* IrNiSi2 (Pmn21): DFT (PBE) electronic density of states at the Fermi level N(E_F) 0.166 states/eV per atom
* cubic Ti (Im-3m): DFT (r2SCAN) electronic density of states at the Fermi level N(E_F) 2.139 states/eV per atom, average Fermi velocity 3.035 10⁵ m/s
* orthorhombic Sn2NiCu5 (Amm2), external pressure of 10 GPa: RPBE electronic density of states at the Fermi level N(E_F) 0.367 states/eV per atom
* Bi2Te3-type In2Te3: r2SCAN+D3(BJ)-ATM electronic density of states at the Fermi level N(E_F) 0.206 states/eV per atom
* ThCr2Si2-type Pd2BaAs2, in the unit cell of BaCu2As2: DFT (PBE) electronic density of states at the Fermi level N(E_F) 0.729 states/eV per atom
* hexagonal ReSTe (P-6m2): DFT (r2SCAN) electronic density of states at the Fermi level N(E_F) 0.579 states/eV per atom, spin polarization near E_F 21.62 %, highest spin magnetic moment among all atomic sites 0.755 Bohr magnetons
* VRuO4 (Cmmm), +2.4% uniaxial strain along [001], other dimensions held: DFT (PBE) electronic density of states at the Fermi level N(E_F) 0.731 states/eV per atom, E_strained − E_unstrained 5.961 meV per atom, uniaxial normal stress (compression negative) 7.578 GPa
* TiV3O6 (R3), -0.5% biaxial strain in the (0001) plane: DFT (PBEsol) electronic density of states at the Fermi level N(E_F) 0.584 states/eV per atom, spin polarization near E_F 40.04 %, highest spin magnetic moment among all atomic sites 1.185 Bohr magnetons, E_strained − E_unstrained 0.456 meV per atom, average in-plane normal stress (+ tensile, − compressive) -1.486 GPa
* BaSrV2O6 (P4/mmm): WC electronic density of states at the Fermi level N(E_F) 0.348 states/eV per atom
* monoclinic NiPtGeSi (P21), +3% biaxial strain in (100), no Poisson relaxation: DFT (PBEsol) electronic density of states at the Fermi level N(E_F) 0.399 states/eV per atom, E_strained − E_unstrained 22.39 meV per atom, average in-plane normal stress (+ tensile, − compressive) 8.133 GPa
* WVS2Te2 (P3m1), +1.5% biaxial strain in the (0001) plane: r2SCAN+rVV10 electronic density of states at the Fermi level N(E_F) 0.221 states/eV per atom, spin polarization near E_F -1.12 %, highest spin magnetic moment among all atomic sites 0.931 Bohr magnetons
* tetragonal GeBiGaSe4 (I-4m2), external pressure of 4 GPa: DFT (PBEsol) electronic density of states at the Fermi level N(E_F) 0.322 states/eV per atom